First-principles data

B2 CaCd (Pm-3m)
functional: LAK
N(E) within ~0.2 eV of E$_F$: 0.615 states/eV per atom

Li$_2$AuSb (F$\bar{4}$3m), uniaxially strained by +0.8% along [111]
functional: PBE
N(E) within ~0.2 eV of E$_F$: 0.085 states/eV per atom

Sn4GeSi3 (R3m), +1% biaxial strain in the (0001) plane, other dimensions held
functional: PBEsol
N(E) within ~0.2 eV of E$_F$: 0.184 states/eV per atom
elastic strain energy: 1.792 meV/atom
half-trace of the in-plane stress tensor (compression negative): 1.078 GPa

RuIrNi (I4mm)
functional: LAK
N(E) within ~0.2 eV of E$_F$: 1.151 states/eV per atom
average electron speed at the Fermi level: 4.060 10⁵ m/s

HfZrTi$_2$N$_4$ (Pmmm), ε$_{biax}$ = +1.6% in the (010) plane
functional: LDA
N(E) within ~0.2 eV of E$_F$: 0.396 states/eV per atom
half-trace of the in-plane stress tensor (compression negative): 10.15 GPa

beta′-MgAg
functional: PBE
N(E) within ~0.2 eV of E$_F$: 0.288 states/eV per atom
average electron speed at the Fermi level: 12.63 10⁵ m/s
polycrystalline shear modulus in the Voigt-Reuss-Hill approximation: 28.71 GPa
Hill-averaged Young's modulus: 74.95 GPa
C11: 81.16 GPa
C12: 55.54 GPa
experimental value: C11 85 GPa, C12 59.3 GPa (beta', single crystal, 77 K)

InGaNAs (Pmm2), (100) in-plane biaxial strain of -3%, no out-of-plane cell relaxation
functional: SCAN
N(E) within ~0.2 eV of E$_F$: 0.167 states/eV per atom
average electron speed at the Fermi level: 4.346 10⁵ m/s

PbSnH$_8$ (Amm2)
functional: LDA
remark: doubtful: it relaxed to a cell whose proportions differ from the given one's by over 8%
N(E) within ~0.2 eV of E$_F$: 0.143 states/eV per atom

ordered NbS$_{1.5}$Se$_{0.5}$, 2D form, +2.4% in-plane biaxial strain
functional: GFN1-xTB (tight binding)
N(E) within ~0.2 eV of E$_F$: 1.411 states/eV per atom
elastic strain energy: 9.112 meV/atom
average in-plane stress σ$_{2D}$ (+ tensile, − compressive): 1.767 N/m

VMoCo2Si2 (P-4m2), at 3 GPa
functional: PBE
remark: doubtful
N(E) within ~0.2 eV of E$_F$: 0.943 states/eV per atom

CuZn$_4$ (C2/m), uniaxially strained by +3% along [100]
functional: AM05
N(E) within ~0.2 eV of E$_F$: 0.186 states/eV per atom

1T-titanium diselenide, at a pressure of 1.5 GPa
functional: r2SCAN+rVV10
N(E) within ~0.2 eV of E$_F$: 0.215 states/eV per atom
average electron speed at the Fermi level: 3.573 10⁵ m/s

HgSiSb$_2$ (R3m)
functional: PBE
N(E) within ~0.2 eV of E$_F$: 0.348 states/eV per atom

HfCoNiSi$_2$ (I$\bar{4}$m2), ε$_{biax}$ = -1.6% in the (001) plane
functional: r2SCAN
N(E) within ~0.2 eV of E$_F$: 0.662 states/eV per atom
elastic strain energy: 6.265 meV/atom
half-trace of the in-plane stress tensor (compression negative): -4.923 GPa

PtNiGeSi (Pmn2$_1$), in the PtPdGeSi lattice
functional: r2SCAN
N(E) within ~0.2 eV of E$_F$: 0.305 states/eV per atom

Cs$_2$AuPBr$_6$ (P4/mmm), in the Cs$_2$AuPI$_6$ lattice
functional: PBEsol
remark: doubtful: the k-mesh, or the interpolation on it, may be too coarse
N(E) within ~0.2 eV of E$_F$: 0.184 states/eV per atom

ZrMoCN (R3m)
functional: revPBE
N(E) within ~0.2 eV of E$_F$: 0.386 states/eV per atom
average electron speed at the Fermi level: 4.848 10⁵ m/s

delta-tungsten carbide, sheared by +1.2% between the [1$\bar{1}$00] and [11$\bar{2}$0] axes
functional: rev-vdW-DF2
N(E) within ~0.2 eV of E$_F$: 0.140 states/eV per atom
elastic strain energy: 1.093 meV/atom
shear component of the stress tensor: 2.863 GPa

TiTaGe$_2$Si$_2$ (C2)
functional: optB88-vdW
remark: doubtful: the cell isn't fully relaxed
N(E) within ~0.2 eV of E$_F$: 0.344 states/eV per atom

Cu$_3$AuBr$_4$ (I4/mmm)
functional: PBE+D3
remark: doubtful
N(E) within ~0.2 eV of E$_F$: 0.251 states/eV per atom

TiHfCN (P4/mmm), (001) in-plane biaxial strain of +2%, no out-of-plane cell relaxation
functional: r2SCAN
N(E) within ~0.2 eV of E$_F$: 0.307 states/eV per atom
average electron speed at the Fermi level: 6.564 10⁵ m/s
elastic strain energy: 16.51 meV/atom
half-trace of the in-plane stress tensor (compression negative): 11.53 GPa

ordered NiGe$_{0.5}$Si$_{0.5}$ (P2$_1$/m)
functional: PBEsol
N(E) within ~0.2 eV of E$_F$: 0.289 states/eV per atom

AuCuO$_4$ (Amm2)
functional: PBE+D3(BJ)
N(E) within ~0.2 eV of E$_F$: 0.636 states/eV per atom

Cr$_2$AlAs (P2$_1$), ε$_{biax}$ = -3% in the (100) plane
functional: rSCAN
N(E) within ~0.2 eV of E$_F$: 0.617 states/eV per atom
near-E$_F$ spin polarization: 16.46 %
maximum site-projected spin moment: 1.792 μ_B